Computed values

Compound & Symmetry & Case & Functional & Remark & Result \\
\hline
Ca$_3$Ga$_3$SbSi$_2$O$_{14}$ & P321, no. 150 & hole transport & r²SCAN with spin–orbit coupling & The holes are so heavy that they may hop rather than move in bands, which the calculation assumes & thermoelectric power at 600 K and a carrier density of 1e+18 cm⁻³ 853 μV/K; thermoelectric power at 600 K and a carrier density of 1e+19 cm⁻³ 655 μV/K; thermoelectric power at 600 K and a carrier density of 1e+20 cm⁻³ 456 μV/K; thermoelectric power at 600 K and a carrier density of 1e+21 cm⁻³ 257 μV/K \\
LiHgPS$_4$ & I$\bar{4}$, no. 82 & - & DFT-r2SCAN & - & average frequency weighted by the Li partial VDOS 319 1/cm; average frequency weighted by the Hg partial VDOS 53 1/cm; average frequency weighted by the P partial VDOS 403 1/cm; average frequency weighted by the S partial VDOS 241 1/cm \\
Sr$_2$Pb$_3$ & P4/mbm, no. 127 & - & PBEsol with spin–orbit coupling & - & superconducting gap parameter Δ 0.17 meV; superconducting gap spread 26 %; London penetration depth λ$_L$ 84 nm; coherence length ξ 360 nm; electronic heat capacity coefficient renormalised by electron-phonon coupling 9.3 mJ/(K² mol of formula units); density of states at the Fermi level for both spins 0.48 per eV per atom \\
Bi$_2$In$_2$Se$_5$ & P$\bar{3}$m1, no. 164 & - & r²SCAN+rVV10 & has imaginary modes; may be too low, without LO-TO splitting & phonon cut-off frequency ν$_{max}$ 174 1/cm \\